| Crystal | Space group | System | Theory | Remark | Ideal tensile strength (first peak of the true stress) [GPa] |
|---|---|---|---|---|---|
| AlN | P63mc | wurtzite structure, in tension along [10-10], other stresses relaxed | RPBE | the same calculation in r2SCAN missed its lab check | 39.8 |